Simulation summary

LaCuW2O8 in P-1, no. 2, negative charge carriers (e⁻) by HSE06 + spin-orbit coupling -> Seebeck coefficient S at T = 600 K and doping concentration 1e+18 cm⁻³ -738 μV K⁻¹, Seebeck coefficient S at T = 600 K and doping concentration 1e+19 cm⁻³ -540 μV K⁻¹, Seebeck coefficient S at T = 600 K and doping concentration 1e+20 cm⁻³ -341 μV K⁻¹, Seebeck coefficient S at T = 600 K and doping concentration 1e+21 cm⁻³ -135 μV K⁻¹
TiS3 in P21/m, holes by HSE06 + spin-orbit coupling -> Seebeck coefficient S at T = 600 K and doping concentration 1e+18 cm⁻³ 596 μV K⁻¹, Seebeck coefficient S at T = 600 K and doping concentration 1e+19 cm⁻³ 398 μV K⁻¹, Seebeck coefficient S at T = 600 K and doping concentration 1e+20 cm⁻³ 204 μV K⁻¹, Seebeck coefficient S at T = 600 K and doping concentration 1e+21 cm⁻³ 87 μV K⁻¹
SrY2S4 in Cmcm, electrons by r²SCAN + spin-orbit coupling -> Seebeck coefficient S at T = 600 K and doping concentration 1e+18 cm⁻³ -533 μV K⁻¹, Seebeck coefficient S at T = 600 K and doping concentration 1e+19 cm⁻³ -336 μV K⁻¹, Seebeck coefficient S at T = 600 K and doping concentration 1e+20 cm⁻³ -154 μV K⁻¹, Seebeck coefficient S at T = 600 K and doping concentration 1e+21 cm⁻³ -40 μV K⁻¹
AgC5O3NH4S in C2, electrons by r²SCAN + spin-orbit coupling -> Seebeck coefficient S at T = 600 K and doping concentration 1e+18 cm⁻³ -776 μV K⁻¹, Seebeck coefficient S at T = 600 K and doping concentration 1e+19 cm⁻³ -578 μV K⁻¹, Seebeck coefficient S at T = 600 K and doping concentration 1e+20 cm⁻³ -380 μV K⁻¹, Seebeck coefficient S at T = 600 K and doping concentration 1e+21 cm⁻³ -180 μV K⁻¹